Within r²SCAN, tetragonal Pd$_5$In$_4$ (space group P4/m, #83) is found to have a net magnetic moment of 0.00 μB per atom.